DFT results

Sr4YMg5 (P4/mmm) by r²SCAN => elastic tensor component C11 33.6 GPa, elastic tensor component C12 19.6 GPa, elastic tensor component C13 18.8 GPa, elastic tensor component C33 32.6 GPa, elastic tensor component C44 23.7 GPa, elastic tensor component C66 24.8 GPa